Simulation summary

With PET-OMat-S (machine-learned potential), we obtain for cubic Se₃S in Im3̄m (remark: doubtful: the cell and its end members may not have kept one structure) an alloy formation energy referenced to the Pm3̄m phases of selenium and sulfur of 16.02 meV atom⁻¹.